[r2SCAN] Sc replacing Al at the coincidence interface between Al3Sc(111) and Ru(0001), antisite density one per 0.87 nm², 3:13 coincidence cell, 16.1° rotation, Ru strained by 2.7% and 2.7% (remark: not checked against measurements; an idealized interface, with no sites tried inside the Ru; the conductor would break within itself first): free-surface segregation energy from a substitutional site in bulk Al3Sc (negative if bound) (antisite atom on the Ru fracture surface) = -1.11 eV